Relaxed structures from a DFT study of the reaction N-SiH(NH2)2* + NH3 → N-Si(NH2)3* + H2 (co-reactant's ligand exchange; following N-H* + SiH2Cl2 → N-SiH2Cl* + HCl and then N-SiH2Cl* + NH3 → N-SiH2(NH2)* + HCl and then N-SiH2(NH2)* + NH3 → N-SiH(NH2)2* + H2; the grafted Si is bonded to one NH of the surface) on β-Si3N4(0001) with 6.0 NH2 and 6.0 NH per nm²

They can include metastable forms, forms that only their symmetry keeps from distorting, and reference structures, such as a clean host or a free molecule. Many lattices were held, and may come from another functional. Learned potentials proposed many of the starting structures, and made any amorphous part.

A slab (52 H, 72 N and 46 Si atoms), relaxed in r2SCAN+rVV10 with the first 60 atoms held:
170
Lattice="13.1581 0 0 -6.5791 11.3953 0 0 0 27.5" pbc="T T F"
H 10.907 0.976 6
H 6.859 1.361 6
H 1.971 1.461 6
H 4.328 4.775 6
H 0.28 5.159 6
H 8.55 5.26 6
H -2.251 8.573 6
H 6.859 8.958 6
H 1.971 9.058 6
H 4.546 1.866 6.36
H -0.657 2.727 6.36
H 9.268 3.005 6.359
H -2.033 5.664 6.36
H 5.922 6.525 6.36
H 2.69 6.803 6.359
H 4.546 9.463 6.36
H -0.657 10.323 6.36
H -3.89 10.602 6.359
N 8.772 0 7.197
Si 10.487 0.212 7.197
Si 7.731 1.378 7.197
Si 1.52 2.207 7.197
N -0.203 2.392 7.197
N 4.609 2.426 7.197
N 8.752 2.779 7.197
N 2.193 3.798 7.197
Si 3.908 4.011 7.197
Si 1.152 5.177 7.197
Si 8.099 6.006 7.197
N -1.97 6.225 7.197
N 6.376 6.19 7.197
N 2.173 6.577 7.197
N -4.386 7.597 7.197
Si -2.672 7.809 7.197
Si 7.731 8.975 7.197
Si 1.52 9.804 7.197
N -0.203 9.989 7.197
N 4.609 10.023 7.197
N -4.406 10.375 7.197
N 4.386 0 8.649
N 10.985 1.02 8.649
N 1.97 1.372 8.649
N 6.782 1.406 8.649
Si 5.059 1.591 8.649
Si -1.152 2.42 8.649
Si 9.251 3.586 8.649
N -2.193 3.798 8.649
N 4.406 4.818 8.649
N 0.203 5.205 8.649
N 8.549 5.171 8.649
Si -1.52 5.39 8.649
Si 5.427 6.218 8.649
Si 2.672 7.384 8.649
N 4.386 7.597 8.649
N -2.173 8.617 8.649
N 1.97 8.969 8.649
N 6.782 9.003 8.649
Si 5.059 9.188 8.649
Si -1.152 10.017 8.649
Si -3.908 11.183 8.649
Si 10.493 0.199 10.103
Si 7.739 1.386 10.1
Si 1.504 2.207 10.102
N -0.22 2.388 10.096
N 4.617 2.414 10.094
N 8.761 2.789 10.091
N 2.193 3.798 10.131
Si 3.914 3.999 10.101
Si 1.16 5.189 10.101
Si 8.085 6.007 10.1
N -1.961 6.211 10.094
N 6.36 6.192 10.095
N 2.181 6.592 10.095
N -4.385 7.597 10.131
Si -2.664 7.797 10.101
Si 7.738 8.987 10.101
Si 1.505 9.802 10.108
N -0.22 9.989 10.093
N 4.618 10.009 10.096
N -4.399 10.389 10.094
N 2.194 11.392 10.129
Si 9.247 3.6 11.548
N 4.383 0.006 11.642
N 10.991 0.996 11.559
N 1.949 1.375 11.557
N 6.797 1.42 11.551
Si 5.08 1.591 11.555
Si -1.163 2.4 11.56
N 10.966 3.792 11.644
N 4.411 4.802 11.555
N 0.216 5.216 11.555
N 8.532 5.173 11.552
Si -1.503 5.378 11.551
Si 5.415 6.208 11.555
Si 2.665 7.403 11.557
N -2.166 8.601 11.556
N 1.938 8.97 11.569
N 6.797 9.015 11.558
Si 5.076 9.185 11.557
Si -1.167 10.013 11.551
Si -3.911 11.201 11.553
N 4.385 7.599 11.651
N -0.158 2.414 12.945
N 4.577 2.459 12.937
N 8.75 2.728 12.928
N -2.021 6.238 12.931
N 6.424 6.221 12.935
N 2.189 6.506 12.936
N -0.173 10.039 12.933
N 4.569 10.055 12.94
N -4.394 10.316 12.935
Si 10.467 0.227 13.025
Si 7.723 1.363 13.015
Si 1.538 2.204 13.022
Si 3.9 4.022 13.017
Si 1.146 5.152 13.016
Si 8.118 6.003 13.015
Si -2.677 7.812 13.009
Si 7.733 8.955 13.014
Si 1.517 9.81 13.041
N 2.196 3.793 13.18
N -4.381 7.592 13.178
N 2.188 11.392 13.168
H 4.192 1.827 13.639
H 9.506 2.693 13.61
H -0.488 3.108 13.618
H -2.443 5.606 13.612
H 2.968 6.421 13.593
H 6.086 6.897 13.621
H -3.644 10.285 13.624
H -0.522 10.701 13.626
H 4.224 9.425 13.661
H 1.772 7.928 14.297
N 10.886 1.097 14.446
N 6.756 1.322 14.442
N 2.107 1.373 14.427
N 4.335 4.936 14.419
N 0.142 5.089 14.421
N 8.676 5.171 14.424
N -2.206 8.671 14.443
N 6.738 8.901 14.431
H -0.525 5.84 14.537
H -1.208 8.844 14.522
N 1.924 8.925 14.453
H 6.1 9.678 14.549
H 1.785 0.424 14.565
H 11.816 1.433 14.637
H 6.209 2.147 14.648
H 8.36 4.219 14.553
H 5.315 5.145 14.556
H 10.26 1.091 15.238
H 7.265 0.971 15.251
H 2.044 1.911 15.282
H 3.89 4.642 15.279
H 0.651 4.923 15.281
H 8.594 5.704 15.28
H -2.535 8.195 15.277
H 7.266 8.737 15.28
H 5.114 0.41 15.758
H -2.221 10.384 15.88
H 4.4 10.563 15.923
Si 2.385 9.305 16.061
H 4.704 8.986 16.333
N 4.024 9.733 16.369
N -1.67 11.054 16.414
H 0.457 10.615 16.582
N 1.478 10.657 16.616
H 2.205 8.022 16.801
H 4.306 0.043 17.134
H 1.76 11.015 17.52

A slab (52 H, 72 N and 46 Si atoms), relaxed in r2SCAN+rVV10 with the first 60 atoms held:
170
Lattice="13.1581 0 0 -6.5791 11.3953 0 0 0 27.5" pbc="T T F"
H 10.907 0.976 6
H 6.859 1.361 6
H 1.971 1.461 6
H 4.328 4.775 6
H 0.28 5.159 6
H 8.55 5.26 6
H -2.251 8.573 6
H 6.859 8.958 6
H 1.971 9.058 6
H 4.546 1.866 6.36
H -0.657 2.727 6.36
H 9.268 3.005 6.359
H -2.033 5.664 6.36
H 5.922 6.525 6.36
H 2.69 6.803 6.359
H 4.546 9.463 6.36
H -0.657 10.323 6.36
H -3.89 10.602 6.359
N 8.772 0 7.197
Si 10.487 0.212 7.197
Si 7.731 1.378 7.197
Si 1.52 2.207 7.197
N -0.203 2.392 7.197
N 4.609 2.426 7.197
N 8.752 2.779 7.197
N 2.193 3.798 7.197
Si 3.908 4.011 7.197
Si 1.152 5.177 7.197
Si 8.099 6.006 7.197
N -1.97 6.225 7.197
N 6.376 6.19 7.197
N 2.173 6.577 7.197
N -4.386 7.597 7.197
Si -2.672 7.809 7.197
Si 7.731 8.975 7.197
Si 1.52 9.804 7.197
N -0.203 9.989 7.197
N 4.609 10.023 7.197
N -4.406 10.375 7.197
N 4.386 0 8.649
N 10.985 1.02 8.649
N 1.97 1.372 8.649
N 6.782 1.406 8.649
Si 5.059 1.591 8.649
Si -1.152 2.42 8.649
Si 9.251 3.586 8.649
N -2.193 3.798 8.649
N 4.406 4.818 8.649
N 0.203 5.205 8.649
N 8.549 5.171 8.649
Si -1.52 5.39 8.649
Si 5.427 6.218 8.649
Si 2.672 7.384 8.649
N 4.386 7.597 8.649
N -2.173 8.617 8.649
N 1.97 8.969 8.649
N 6.782 9.003 8.649
Si 5.059 9.188 8.649
Si -1.152 10.017 8.649
Si -3.908 11.183 8.649
Si 10.494 0.2 10.104
Si 7.739 1.386 10.102
Si 1.504 2.208 10.101
N -0.222 2.391 10.097
N 4.619 2.414 10.095
N 8.76 2.79 10.093
N 2.192 3.798 10.124
Si 3.913 3.997 10.101
Si 1.16 5.188 10.099
Si 8.086 6.009 10.1
N -1.963 6.211 10.095
N 6.361 6.191 10.095
N 2.181 6.591 10.094
N -4.384 7.598 10.13
Si -2.664 7.798 10.101
Si 7.739 8.987 10.101
Si 1.505 9.802 10.106
N -0.219 9.989 10.092
N 4.619 10.009 10.096
N -4.399 10.389 10.094
N 2.195 11.392 10.131
Si 9.245 3.605 11.548
N 4.383 0.006 11.642
N 10.989 0.999 11.562
N 1.947 1.374 11.554
N 6.799 1.417 11.555
Si 5.081 1.591 11.558
Si -1.164 2.404 11.561
N 4.412 4.8 11.552
N 0.214 5.219 11.551
N 8.536 5.18 11.553
Si -1.504 5.386 11.555
Si 5.416 6.203 11.556
Si 2.668 7.4 11.554
N 4.387 7.595 11.65
N -2.168 8.602 11.555
N 1.943 8.969 11.565
N 6.798 9.011 11.557
Si 5.078 9.181 11.554
Si -1.167 10.013 11.55
Si -3.913 11.201 11.554
N 10.964 3.798 11.653
N -0.159 2.423 12.947
N 4.584 2.459 12.943
N 8.737 2.731 12.927
N 6.423 6.21 12.938
N -2.011 6.253 12.938
N 2.189 6.509 12.937
N -0.167 10.038 12.929
N 4.573 10.053 12.932
N -4.403 10.324 12.937
Si 10.472 0.22 13.03
Si 7.718 1.359 13.026
Si 1.54 2.207 13.018
Si 3.901 4.022 13.017
Si 1.147 5.151 13.009
Si 8.117 6.008 13.016
Si -2.677 7.825 13.018
Si 7.729 8.961 13.017
Si 1.523 9.81 13.032
N 2.196 3.793 13.15
N -4.382 7.596 13.186
N 2.192 11.392 13.181
H 4.18 1.828 13.636
H -0.462 3.149 13.602
H -2.41 5.619 13.63
H 2.98 6.399 13.578
H 6.071 6.867 13.635
H -3.652 10.294 13.627
H -0.513 10.715 13.61
H 9.443 2.799 13.652
H 4.262 9.427 13.67
H 1.812 7.909 14.255
N 6.757 1.287 14.447
N 2.114 1.398 14.431
N 4.292 4.933 14.428
N 0.164 5.064 14.428
N 8.667 5.171 14.433
N -2.225 8.725 14.425
N 1.932 8.908 14.438
N 6.733 8.91 14.437
N 10.97 0.972 14.501
H 11.852 1.468 14.509
H -1.234 8.905 14.536
H 1.781 0.46 14.607
H 8.262 4.259 14.599
H 5.261 5.111 14.647
H -0.476 5.83 14.591
H 6.126 9.71 14.572
H 6.103 2.025 14.66
H 10.277 1.406 15.094
H 3.735 4.697 15.243
H 7.215 0.887 15.26
H 2.079 1.971 15.265
H 0.724 4.86 15.251
H 8.622 5.739 15.27
H -2.634 8.378 15.284
H 7.271 8.728 15.277
H 4.255 10.725 15.904
Si 2.372 9.296 16.04
H 4.684 9.2 16.413
N 3.94 9.885 16.391
H 0.314 10.401 16.456
N 1.305 10.527 16.611
H 2.294 7.995 16.778
H 2.288 5.904 16.963
N 2.253 4.892 17.072
H 1.471 10.895 17.538
H 1.421 4.693 17.62
H 3.041 4.641 17.662

A slab (52 H, 72 N and 46 Si atoms), relaxed in r2SCAN+rVV10 with the first 60 atoms held:
170
Lattice="13.1581 0 0 -6.5791 11.3953 0 0 0 27.5" pbc="T T F"
H 10.907 0.976 6
H 6.859 1.361 6
H 1.971 1.461 6
H 4.328 4.775 6
H 0.28 5.159 6
H 8.55 5.26 6
H -2.251 8.573 6
H 6.859 8.958 6
H 1.971 9.058 6
H 4.546 1.866 6.36
H -0.657 2.727 6.36
H 9.268 3.005 6.359
H -2.033 5.664 6.36
H 5.922 6.525 6.36
H 2.69 6.803 6.359
H 4.546 9.463 6.36
H -0.657 10.323 6.36
H -3.89 10.602 6.359
N 8.772 0 7.197
Si 10.487 0.212 7.197
Si 7.731 1.378 7.197
Si 1.52 2.207 7.197
N -0.203 2.392 7.197
N 4.609 2.426 7.197
N 8.752 2.779 7.197
N 2.193 3.798 7.197
Si 3.908 4.011 7.197
Si 1.152 5.177 7.197
Si 8.099 6.006 7.197
N -1.97 6.225 7.197
N 6.376 6.19 7.197
N 2.173 6.577 7.197
N -4.386 7.597 7.197
Si -2.672 7.809 7.197
Si 7.731 8.975 7.197
Si 1.52 9.804 7.197
N -0.203 9.989 7.197
N 4.609 10.023 7.197
N -4.406 10.375 7.197
N 4.386 0 8.649
N 10.985 1.02 8.649
N 1.97 1.372 8.649
N 6.782 1.406 8.649
Si 5.059 1.591 8.649
Si -1.152 2.42 8.649
Si 9.251 3.586 8.649
N -2.193 3.798 8.649
N 4.406 4.818 8.649
N 0.203 5.205 8.649
N 8.549 5.171 8.649
Si -1.52 5.39 8.649
Si 5.427 6.218 8.649
Si 2.672 7.384 8.649
N 4.386 7.597 8.649
N -2.173 8.617 8.649
N 1.97 8.969 8.649
N 6.782 9.003 8.649
Si 5.059 9.188 8.649
Si -1.152 10.017 8.649
Si -3.908 11.183 8.649
Si 10.493 0.2 10.103
Si 7.738 1.386 10.102
Si 1.504 2.207 10.102
N -0.221 2.391 10.097
N 4.618 2.413 10.095
N 8.76 2.79 10.093
N 2.192 3.798 10.131
Si 3.914 3.997 10.101
Si 1.16 5.189 10.101
Si 8.085 6.009 10.1
N -1.962 6.211 10.095
N 6.361 6.19 10.094
N 2.182 6.59 10.094
N -4.385 7.598 10.13
Si -2.664 7.798 10.102
Si 7.739 8.987 10.1
Si 1.505 9.802 10.106
N -0.219 9.989 10.092
N 4.619 10.01 10.095
N -4.4 10.39 10.094
N 2.194 11.392 10.13
Si 9.244 3.604 11.548
N 4.384 0.005 11.64
N 10.99 0.998 11.561
N 1.945 1.374 11.557
N 6.799 1.419 11.554
Si 5.081 1.589 11.557
Si -1.165 2.405 11.56
N 4.412 4.799 11.555
N 0.215 5.219 11.555
N 8.534 5.179 11.553
Si -1.505 5.385 11.555
Si 5.416 6.205 11.554
Si 2.668 7.402 11.554
N 4.387 7.596 11.647
N -2.166 8.601 11.555
N 1.941 8.968 11.566
N 6.798 9.013 11.556
Si 5.078 9.182 11.553
Si -1.166 10.012 11.551
Si -3.911 11.2 11.554
N 10.963 3.797 11.651
N -0.16 2.43 12.946
N 4.575 2.453 12.94
N 8.736 2.73 12.926
N -2.019 6.249 12.936
N 6.423 6.221 12.936
N 2.196 6.505 12.934
N -0.167 10.037 12.929
N 4.571 10.052 12.931
N -4.398 10.32 12.935
Si 10.469 0.22 13.027
Si 7.716 1.358 13.028
Si 1.537 2.204 13.022
Si 3.902 4.018 13.017
Si 1.149 5.154 13.013
Si 8.117 6.009 13.015
Si -2.677 7.825 13.018
Si 7.73 8.96 13.015
Si 1.522 9.808 13.036
N 2.196 3.793 13.179
N -4.382 7.596 13.185
N 2.191 11.392 13.173
H 4.182 1.819 13.636
H -0.468 3.153 13.6
H -2.432 5.615 13.62
H 2.981 6.409 13.584
H 6.081 6.895 13.621
H -3.641 10.279 13.62
H -0.512 10.713 13.613
H 9.44 2.797 13.653
H 4.242 9.423 13.66
H 1.811 7.916 14.279
N 6.761 1.285 14.448
N 2.099 1.371 14.426
N 4.333 4.935 14.418
N 0.143 5.093 14.419
N 8.661 5.17 14.431
N -2.223 8.721 14.425
N 1.939 8.915 14.443
N 6.732 8.911 14.433
N 10.964 0.971 14.5
H 11.842 1.472 14.515
H -0.516 5.853 14.532
H -1.235 8.915 14.535
H 1.779 0.422 14.559
H 8.262 4.255 14.596
H 5.314 5.138 14.558
H 6.118 9.706 14.561
H 6.114 2.024 14.676
H 10.265 1.386 15.1
H 7.212 0.861 15.255
H 2.028 1.907 15.282
H 3.891 4.634 15.277
H 0.655 4.931 15.277
H 8.613 5.735 15.27
H -2.627 8.373 15.285
H 7.265 8.734 15.277
H 4.274 10.694 15.843
Si 2.353 9.323 16.054
H 4.668 9.17 16.374
N 3.952 9.886 16.38
H 0.335 10.461 16.53
N 1.334 10.595 16.601
H 2.259 8.033 16.801
H 1.583 11.037 17.485
H 3.655 11.081 18.239
H 10.14 1.239 18.741
N 9.722 0.322 18.853
H 9.907 0.036 19.809

A slab (52 H, 72 N and 46 Si atoms), relaxed in r2SCAN+rVV10 with the first 60 atoms held:
170
Lattice="13.1581 0 0 -6.5791 11.3953 0 0 0 27.5" pbc="T T F"
H 10.907 0.976 6
H 6.859 1.361 6
H 1.971 1.461 6
H 4.328 4.775 6
H 0.28 5.159 6
H 8.55 5.26 6
H -2.251 8.573 6
H 6.859 8.958 6
H 1.971 9.058 6
H 4.546 1.866 6.36
H -0.657 2.727 6.36
H 9.268 3.005 6.359
H -2.033 5.664 6.36
H 5.922 6.525 6.36
H 2.69 6.803 6.359
H 4.546 9.463 6.36
H -0.657 10.323 6.36
H -3.89 10.602 6.359
N 8.772 0 7.197
Si 10.487 0.212 7.197
Si 7.731 1.378 7.197
Si 1.52 2.207 7.197
N -0.203 2.392 7.197
N 4.609 2.426 7.197
N 8.752 2.779 7.197
N 2.193 3.798 7.197
Si 3.908 4.011 7.197
Si 1.152 5.177 7.197
Si 8.099 6.006 7.197
N -1.97 6.225 7.197
N 6.376 6.19 7.197
N 2.173 6.577 7.197
N -4.386 7.597 7.197
Si -2.672 7.809 7.197
Si 7.731 8.975 7.197
Si 1.52 9.804 7.197
N -0.203 9.989 7.197
N 4.609 10.023 7.197
N -4.406 10.375 7.197
N 4.386 0 8.649
N 10.985 1.02 8.649
N 1.97 1.372 8.649
N 6.782 1.406 8.649
Si 5.059 1.591 8.649
Si -1.152 2.42 8.649
Si 9.251 3.586 8.649
N -2.193 3.798 8.649
N 4.406 4.818 8.649
N 0.203 5.205 8.649
N 8.549 5.171 8.649
Si -1.52 5.39 8.649
Si 5.427 6.218 8.649
Si 2.672 7.384 8.649
N 4.386 7.597 8.649
N -2.173 8.617 8.649
N 1.97 8.969 8.649
N 6.782 9.003 8.649
Si 5.059 9.188 8.649
Si -1.152 10.017 8.649
Si -3.908 11.183 8.649
Si 10.494 0.2 10.104
Si 7.739 1.386 10.102
Si 1.504 2.208 10.102
N -0.222 2.39 10.097
N 4.619 2.413 10.095
N 8.761 2.79 10.093
N 2.192 3.798 10.126
Si 3.913 3.997 10.1
Si 1.16 5.188 10.099
Si 8.086 6.009 10.1
N -1.963 6.211 10.095
N 6.361 6.191 10.095
N 2.182 6.591 10.094
N -4.385 7.598 10.13
Si -2.664 7.798 10.101
Si 7.739 8.987 10.101
Si 1.505 9.802 10.105
N -0.219 9.989 10.092
N 4.619 10.009 10.096
N -4.399 10.389 10.094
N 2.195 11.392 10.131
Si 9.245 3.605 11.548
N 4.383 0.006 11.642
N 10.988 0.999 11.562
N 1.947 1.374 11.554
N 6.799 1.417 11.555
Si 5.08 1.591 11.558
Si -1.164 2.404 11.561
N 4.412 4.8 11.552
N 0.214 5.219 11.552
N 8.536 5.18 11.553
Si -1.504 5.385 11.555
Si 5.416 6.203 11.556
Si 2.668 7.401 11.554
N 4.388 7.595 11.649
N -2.167 8.602 11.555
N 1.943 8.969 11.565
N 6.798 9.011 11.557
Si 5.078 9.181 11.554
Si -1.167 10.012 11.55
Si -3.912 11.201 11.555
N 10.964 3.797 11.653
N -0.159 2.424 12.947
N 4.583 2.458 12.943
N 8.736 2.732 12.927
N 6.423 6.211 12.938
N -2.012 6.251 12.937
N 2.19 6.509 12.936
N -0.166 10.039 12.928
N 4.573 10.053 12.932
N -4.403 10.324 12.937
Si 10.472 0.22 13.03
Si 7.717 1.359 13.026
Si 1.54 2.207 13.018
Si 3.901 4.022 13.017
Si 1.147 5.152 13.01
Si 8.117 6.008 13.016
Si -2.676 7.824 13.018
Si 7.729 8.961 13.017
Si 1.523 9.81 13.031
N 2.196 3.794 13.151
N -4.382 7.596 13.186
N 2.192 11.393 13.18
H 4.18 1.827 13.636
H -0.463 3.149 13.601
H -2.411 5.617 13.629
H 2.981 6.398 13.577
H 6.072 6.869 13.633
H -3.653 10.295 13.629
H -0.512 10.716 13.609
H 9.438 2.805 13.655
H 4.258 9.426 13.669
H 1.817 7.909 14.252
N 6.757 1.29 14.447
N 2.111 1.396 14.432
N 4.295 4.933 14.428
N 0.164 5.07 14.429
N 8.663 5.171 14.434
N -2.218 8.718 14.427
N 1.935 8.908 14.436
N 6.734 8.909 14.437
N 10.973 0.967 14.503
H 11.857 1.459 14.507
H -1.227 8.9 14.531
H 1.772 0.459 14.606
H 8.254 4.261 14.603
H 5.265 5.111 14.642
H -0.477 5.836 14.589
H 6.12 9.704 14.572
H 6.102 2.026 14.66
H 10.283 1.413 15.09
H 3.742 4.695 15.245
H 7.211 0.886 15.26
H 2.073 1.968 15.266
H 0.722 4.868 15.253
H 8.619 5.741 15.27
H -2.617 8.358 15.286
H 7.27 8.729 15.278
H 4.245 10.725 15.919
Si 2.359 9.296 16.043
N 3.922 9.89 16.409
H 0.291 10.391 16.435
H 4.665 9.205 16.455
N 1.279 10.52 16.604
H 2.282 7.995 16.779
H 2.299 5.91 16.967
N 2.268 4.899 17.078
H 1.432 10.886 17.533
H 1.444 4.7 17.638
H 3.064 4.652 17.659

A slab (49 H, 71 N and 46 Si atoms), relaxed in r2SCAN+rVV10 with the first 60 atoms held:
166
Lattice="13.1581 0 0 -6.5791 11.3953 0 0 0 27.5" pbc="T T F"
H 10.907 0.976 6
H 6.859 1.361 6
H 1.971 1.461 6
H 4.328 4.775 6
H 0.28 5.159 6
H 8.55 5.26 6
H -2.251 8.573 6
H 6.859 8.958 6
H 1.971 9.058 6
H 4.546 1.866 6.36
H -0.657 2.727 6.36
H 9.268 3.005 6.359
H -2.033 5.664 6.36
H 5.922 6.525 6.36
H 2.69 6.803 6.359
H 4.546 9.463 6.36
H -0.657 10.323 6.36
H -3.89 10.602 6.359
N 8.772 0 7.197
Si 10.487 0.212 7.197
Si 7.731 1.378 7.197
Si 1.52 2.207 7.197
N -0.203 2.392 7.197
N 4.609 2.426 7.197
N 8.752 2.779 7.197
N 2.193 3.798 7.197
Si 3.908 4.011 7.197
Si 1.152 5.177 7.197
Si 8.099 6.006 7.197
N -1.97 6.225 7.197
N 6.376 6.19 7.197
N 2.173 6.577 7.197
N -4.386 7.597 7.197
Si -2.672 7.809 7.197
Si 7.731 8.975 7.197
Si 1.52 9.804 7.197
N -0.203 9.989 7.197
N 4.609 10.023 7.197
N -4.406 10.375 7.197
N 4.386 0 8.649
N 10.985 1.02 8.649
N 1.97 1.372 8.649
N 6.782 1.406 8.649
Si 5.059 1.591 8.649
Si -1.152 2.42 8.649
Si 9.251 3.586 8.649
N -2.193 3.798 8.649
N 4.406 4.818 8.649
N 0.203 5.205 8.649
N 8.549 5.171 8.649
Si -1.52 5.39 8.649
Si 5.427 6.218 8.649
Si 2.672 7.384 8.649
N 4.386 7.597 8.649
N -2.173 8.617 8.649
N 1.97 8.969 8.649
N 6.782 9.003 8.649
Si 5.059 9.188 8.649
Si -1.152 10.017 8.649
Si -3.908 11.183 8.649
Si 10.492 0.201 10.102
Si 7.738 1.389 10.102
Si 1.505 2.208 10.102
N -0.219 2.392 10.095
N 4.617 2.413 10.094
N 8.76 2.792 10.094
N 2.193 3.798 10.133
Si 3.914 3.998 10.101
Si 1.159 5.189 10.102
Si 8.086 6.007 10.102
N -1.961 6.212 10.095
N 6.361 6.191 10.094
N 2.182 6.589 10.094
N -4.386 7.598 10.132
Si -2.664 7.797 10.102
Si 7.738 8.988 10.102
Si 1.504 9.803 10.103
N -0.22 9.988 10.093
N 4.617 10.01 10.095
N -4.4 10.39 10.095
N 2.193 11.393 10.13
N 4.383 0.003 11.643
N 10.99 1.001 11.555
N 1.95 1.376 11.556
N 6.796 1.421 11.555
Si 5.078 1.587 11.555
Si -1.164 2.407 11.556
Si 9.245 3.601 11.556
N -2.194 3.798 11.646
N 4.412 4.801 11.555
N 0.216 5.222 11.557
N 8.533 5.176 11.556
Si -1.506 5.384 11.556
Si 5.418 6.206 11.555
Si 2.67 7.4 11.553
N 4.388 7.598 11.649
N -2.168 8.6 11.556
N 1.944 8.967 11.56
N 6.796 9.018 11.557
Si 5.076 9.186 11.555
Si -1.166 10.009 11.552
Si -3.913 11.2 11.555
N -0.157 2.422 12.936
N 4.568 2.451 12.938
N 8.749 2.729 12.938
N -2.02 6.249 12.937
N 6.423 6.221 12.937
N 2.198 6.506 12.936
N -0.164 10.035 12.931
N 4.563 10.054 12.936
N -4.402 10.322 12.939
Si 10.473 0.233 13.022
Si 7.72 1.367 13.024
Si 1.537 2.206 13.02
Si 3.901 4.019 13.015
Si 1.147 5.154 13.017
Si 8.117 6.007 13.019
Si -2.682 7.823 13.017
Si 7.724 8.961 13.02
Si 1.528 9.815 13.02
N 8.771 0.001 13.176
N 2.196 3.795 13.183
N -4.386 7.598 13.184
H 4.166 1.817 13.629
H 9.506 2.681 13.623
H -0.501 3.091 13.626
H -2.444 5.616 13.617
H 2.985 6.402 13.582
H 6.087 6.905 13.617
H 4.187 9.417 13.636
H -3.644 10.278 13.621
H -0.501 10.731 13.599
H 1.861 7.922 14.263
N 10.905 1.142 14.423
N 6.734 1.286 14.434
N 2.096 1.374 14.427
N 4.343 4.929 14.421
N 0.148 5.102 14.426
N 8.676 5.177 14.427
N -2.222 8.721 14.424
N 1.977 8.924 14.421
N 6.722 8.894 14.429
H 5.329 5.13 14.537
H -0.524 5.849 14.541
H -1.23 8.9 14.523
H 1.782 0.421 14.556
H 11.885 1.339 14.569
H 6.095 2.044 14.622
H 8.373 4.221 14.561
H 6.075 9.658 14.574
H 10.464 0.811 15.273
H 7.215 0.958 15.266
H 2.021 1.908 15.284
H 3.935 4.58 15.279
H 0.652 4.921 15.284
H 8.612 5.71 15.284
H -2.621 8.367 15.285
H 7.229 8.68 15.278
Si 2.311 9.359 16.037
H 3.617 10.062 16.168
H 0.156 10.364 16.156
N 1.069 10.415 16.586
H 3.351 7.48 17.045
N 2.483 7.998 17.076
H 1.705 7.363 17.191
H 0.996 10.645 17.566
